Na2ZnSi2O6 (space group Fdd2) / r²SCAN / Zn 3d orbital occupancy per atom 9.9 / zinc 3d band centre (filled states only, valence band top at zero) -3.59 eV / Si 3p orbital occupancy per atom 0.9 / silicon 3p band centre (filled states only, valence band top at zero) -4.14 eV / O 2p orbital occupancy per atom 5.2 / oxygen 2p band centre (filled states only, valence band top at zero) -2.42 eV
Hf2PtAl2 (space group P4/mbm) / r²SCAN / Im ε_inter at ħω = 3 eV 14 / Im ε_inter at ħω = 5 eV 9.4
TbCo4B4 (space group P42/nmc) / r²SCAN / D(EF) 0.38 per eV per atom
La2Rh4AlGe3 (space group P-4m2) / r²SCAN / plasma energy ħω_p 3.75 eV / square root of the mean-square Fermi velocity 3.65 ×10⁵ m/s / ρλ 14.1 ×10⁻¹⁶ Ω m² / smallest principal plasma frequency 2.43 eV / largest principal value of ωp 4.26 eV / electrical resistivity times electron mean free path (ρ·λ) for transport along the best axis 11.1 ×10⁻¹⁶ Ω m²